Simulation summary

According to DD-r2SCAN, Sc on Hf's site next to a vacancy of O in monoclinic HfO2 (P21/c) (on the O site with 3 Hf neighbours at a mean 2.08 Å, net spin 0 μB at charge +1 and 1 μB at charge 0, in a metastable form at charge 0) (remark: the host also self-traps holes; such values missed their lab check) has a vertical emission energy if radiative (hole capture at charge 0) of 3.18 eV and a vertical photoionization energy (hole release from charge +1) of 5.81 eV.

At the HISS level, the Ni–N complex (Niᵢ–N_Si) in diamond cubic Si (Fd-3m, #227) (N↑ − N↓ equivalent to 1 μB at q = 0 and 0 μB at q = -1) (remark: such values missed their lab check) shows a vertical emission energy if radiative (electron capture at charge 0) of 0.60 eV, a vertical photoionization energy (electron release from charge -1) of 0.91 eV, a vertical emission energy if radiative (hole capture at charge -1) of 0.52 eV and a vertical photoionization energy (hole release from charge 0) of 0.82 eV.

At the r²SCAN level, a Rh atom occupying a Si lattice site in beta-CSi (N↑ − N↓ equivalent to 0 μB at q = +1 and 1 μB at q = 0) (remark: such energies were too low in their lab check) shows a vertical emission energy if radiative (electron capture at charge +1) of 0.09 eV, a vertical photoionization energy (electron release from charge 0) of 0.62 eV, a vertical emission energy if radiative (hole capture at charge 0) of 1.10 eV and a vertical photoionization energy (hole release from charge +1) of 1.63 eV.